Simulation summary

r2SCAN+rVV10 shifted to the HSE06 gap predicts that KRbPoSe4 (space group Cm, #8) has a refractive index in the long-wavelength limit of 2.72, an ε∞ of 7.41, a real part of the complex refractive index at 589 nm of 3.33, a long-wavelength birefringence of 0.386, a Δn(589 nm) of 0.287 and a direct absorption onset at α = 1 μm⁻¹ of 1.83 eV.
r²SCAN gives Ir2CaSiAs (space group P4/nmm, #129) an imaginary part of the interband dielectric function at 3 eV of 10 and an imaginary part of the interband dielectric function at 5 eV of 6.8.
r²SCAN predicts that Nb5V2 (space group I4/mmm) has a rigidity modulus of 32.4 GPa, a Young's modulus of 90.6 GPa, a ν of 0.40, a theoretical density of 7.91 g cm⁻³, a bulk modulus (K) of 146 GPa and a universal anisotropy index A^U of 1.2.
r²SCAN gives ordered Mg0.125Zn0.875Se (space group F-43m, #216) a band gap pressure coefficient of 66.7 meV/GPa, a theoretical bandgap volume deformation potential αV of -4.19 eV and a bulk modulus (K) of 62.9 GPa.
r²SCAN gives Ga3RhBa4 (space group Pmm2, #25) a ħω_p (intraband, unscreened) of 2.07 eV, a minimum unscreened plasma energy over polarizations of 1.36 eV, a lowest plasmon excitation energy of 9.08 eV, a solar absorptivity of the opaque material of 49 %, a visible transmittance T_vis at a film thickness of 10 nm of 32 % and a width of the hyperbolic frequency range of 0.00 eV.
r2SCAN+rVV10 predicts that La4Sb3S (space group P2/c, #13) has a La 5d contribution to N(EF) in states per eV per La atom of 0.43, a La 4f contribution to N(EF) in states per eV per La atom of 0.068, a Sb 5s contribution to N(EF) in states per eV per Sb atom of 0.002, a Sb 5p contribution to N(EF) in states per eV per Sb atom of 0.082 and a S 3p contribution to N(EF) in states per eV per S atom of 0.035.
r²SCAN predicts that Nb2Pd8In (space group C2/m) has a D(EF) of 0.56 per eV per atom.
r²SCAN gives AlZn2CuS4 (space group I-42m, #121) an effective mass of electrons of 0.23 m_e.
r2SCAN shifted to the HSE06 gap gives ordered LiTlSe0.5S1.5 (space group C2, #5) a refractive index in the long-wavelength limit of 2.49, an ε∞ of 6.20, a real part of the complex refractive index at 589 nm of 2.96, a long-wavelength birefringence of 0.026, a Δn(589 nm) of 0.086 and a direct absorption onset at α = 1 μm⁻¹ of 2.03 eV.
r²SCAN predicts that Ti3Si (space group Pmmn) has an elastic constant C11 of 267 GPa, an elastic constant C12 of 70.7 GPa, an elastic constant C13 of 99.5 GPa, an elastic constant C22 of 271 GPa, an elastic constant C23 of 87.6 GPa and an elastic constant C33 of 234 GPa.
r2SCAN+rVV10 gives OsRb2O2Br4 (space group I4/mmm, #139) an E_f of -1.26 eV per atom.
r²SCAN gives Ir4Lu5Si10 (space group P4/mbm, #127) an average Bader volume of Lu of 14.0 Å^3, an average Bader volume of Ir of 24.1 Å^3 and an average Bader volume of Si of 15.9 Å^3.
r²SCAN predicts that Pt6PdFe5 (space group Cmmm, #65) has a Vzz at the Pd nucleus of 3.22 ×10²¹ V/m², a quadrupole asymmetry parameter for palladium of 0.90, a Pd quadrupolar coupling constant CQ (absolute value) of 51.3 MHz and a highest-frequency Pd NQR line of 13.8 MHz.
r²SCAN gives Sn3RuLa5 (space group P6_3/mcm, #193) an atomic volume of 31.7 A^3/atom.
r²SCAN gives Ir8La3Sr (space group R3m, #160) a number of 5d electrons per lanthanum atom in filled states of 2.3, an occupied La 5d band center relative to the Fermi level of -2.95 eV, a number of 4f electrons per lanthanum atom in filled states of 0.3, an occupied La 4f band center relative to the Fermi level of -1.88 eV, a number of 5d electrons per iridium atom in filled states of 8.0 and an occupied Ir 5d band center relative to the Fermi level of -2.57 eV.
r²SCAN predicts that ZnMn4Mo (space group F-43m, #216) has a ħω_p (intraband, unscreened) of 2.63 eV, a lowest plasmon excitation energy of 16.53 eV, a plasmonic quality factor −ε1/ε2 at 633 nm of 0.05, a solar absorptivity of the opaque material of 36 %, a visible transmittance T_vis at a film thickness of 10 nm of 13 % and an average imaginary part of the interband relative permittivity (800–2500 nm) of 53.
r2SCAN shifted to the HSE06 gap gives LiTlPbO4 (space group Imma) a theoretical energy difference ΔE (absorption onset minus band gap) of 1.03 eV, a direct absorption onset at α = 10 μm⁻¹ of 3.38 eV, an α_direct at λ = 589 nm of 0.028 per μm and an ideal solar conversion efficiency of a 0.5 micron thick PV cell without phonon-assisted absorption of 6.4 %.
r²SCAN gives In6MgCa (space group P4/mmm, #123) a number of 5s electrons per indium atom in filled states of 1.3, an occupied In 5s band center relative to the Fermi level of -5.01 eV, a number of 5p electrons per indium atom in filled states of 2.1 and an occupied In 5p band center relative to the Fermi level of -3.08 eV.
r²SCAN gives MoHfC2 (space group R3m, #160) (remark: metallic, and in good metals electrons carry most of the heat) a bulk/shear modulus ratio of 1.47, a longitudinal wave velocity of 7.19 km s⁻¹, a shear wave velocity of 4.30 km s⁻¹, an average acoustic velocity of 4.75 km s⁻¹, a Debye temp. of 629 K and a minimum lattice thermal conductivity of 1.7 W/(m·K).
r2SCAN+rVV10 predicts that Bi8Ag3S13 (space group C2/m, #12) has an avg. Bader charge (Ag) of 0.48 e, an avg. Bader charge (Bi) of 1.29 e and an avg. Bader charge (S) of -0.91 e.
r²SCAN predicts that Sm2Zn(SO4)2(TeO3)2 (space group P-1) has an E_f of -2.07 eV per atom.
r2SCAN+rVV10 predicts that C2H4N4O (space group P2_1/c, #14) has an electron effective mass along c of 5.1 m_e, an electron effective mass along [010] of 7.4 m_e and a me* (⊥ bc) of 12 m_e.
r2SCAN shifted to the HSE06 gap predicts that melilite-type Be2Y2GeO7 has a refractive index in the long-wavelength limit of 1.83, an ε∞ of 3.34, a real part of the complex refractive index at 589 nm of 1.85, a long-wavelength birefringence of 0.029, a Δn(589 nm) of 0.031 and an Abbe coefficient of 57.
r²SCAN predicts that K2B12F12·4H2O (space group P-1, #2) has a me* (4° from [111]) of 0.70 m_e, a me* (12° from [1−10]) of 0.85 m_e and a me* (16° from [11−1]) of 0.93 m_e.
r²SCAN gives Al3AgY3Si2 (space group P-62m, #189) an incompressibility of 90 GPa.
r²SCAN gives MgHfRhIr (space group F-43m) an elastic constant C11 of 297 GPa, an elastic constant C12 of 131 GPa and an elastic constant C44 of 96.9 GPa.
r²SCAN predicts that HfTi2Ta (space group P4/mmm) has a theoretical band gap Eg of 0.00 eV.
r²SCAN predicts that GaNbP2O12S (space group Cc, #9) has an energy offset between the first and second valence bands of 0.07 eV.
r²SCAN predicts that Pt6VSb (space group P4/mmm, #123) has a D(EF) of 0.68 per eV per atom.
r2SCAN+rVV10 shifted to the HSE06 gap predicts that TlPbLaBr6 (space group P-31c) has a n(E ⊥ c) at 589 nm of 2.04 and a refractive index for 589 nm light polarised parallel to the c-axis of 1.99.
r²SCAN predicts that PtNi3La2P4 (space group P-4m2, #115) has a Vzz at the La nucleus of -2.24 ×10²¹ V/m², a quadrupole asymmetry parameter for lanthanum of 0.58, a La quadrupolar coupling constant CQ (absolute value) of 11.2 MHz and a highest-frequency La NQR line of 2.31 MHz.
r²SCAN predicts that ScTaNi4Al2 (space group P4/mmm) has a DOS at EF with SOC of 0.63 per eV per atom and a spin-orbit-corrected cohesive energy E_coh of 5.19 eV per atom.